6-layer WS₂ with the layer registry AbA/BcB/CaC/BcB/AbA/BcB, stacking listed bottom to top, anions in uppercase; rev-vdW-DF2 with spin-orbit coupling (remark: not checked against measurements); VBM weight on layer 6 from the bottom: 1 %; conduction band edge at a fraction 0.53 of the path from Γ to K with respect to the vacuum level above the slab: -4.411 eV; layer-projected weight of the conduction band minimum (CBM) on layer 1 from the bottom: 5 %; layer-projected weight of the conduction band minimum (CBM) on layer 2 from the bottom: 10 %; layer-projected weight of the conduction band minimum (CBM) on layer 3 from the bottom: 13 %; layer-projected weight of the conduction band minimum (CBM) on layer 4 from the bottom: 26 %
a 6-layer stack of MoS2 in AbA BcB CaC BcB AbA BcB stacking, sites lettered from the bottom, anions in capitals; r2SCAN+rVV10 (remark: not checked against measurements); VBM weight on layer 6 from the bottom: 1 %; conduction band minimum at K relative to the top vacuum level: -4.442 eV; layer-projected weight of the conduction band minimum (CBM) on layer 1 from the bottom: 0.00 %; layer-projected weight of the conduction band minimum (CBM) on layer 2 from the bottom: 0.00 %; layer-projected weight of the conduction band minimum (CBM) on layer 3 from the bottom: 0.00 %; layer-projected weight of the conduction band minimum (CBM) on layer 4 from the bottom: 0.00 %